r2SCAN ΔSCF on r2SCAN+rVV10 geometries run on O-precovered Ru(0001) (0.25 ML, hcp sites, 2×2), surface Ru atom (bonded to O and 9 Ru, and to N of the adsorbate; 1.0 Å below the adsorbate-free surface's top heavy atom) beside intact adsorbed SiH2(NEt2)2, coverage 0.57 per nm² (remark: its lab check passed, but had no case like this; partly dissociated, with a bond stretched by over 18%; at best metastable, as a reacted form is lower; a bond of the surface opens) finished: BE(Ru 3d5/2) relative to the Fermi edge with single-line experimental calibration = 280.15 eV, Ru 3d5/2 CLS relative to the substrate component = 0.16 eV, initial-state part of BE(Ru 3d5/2) − BE(substrate Ru 3d5/2) = 0.22 eV, Ru 3d5/2 final-state shift vs. the substrate line = -0.06 eV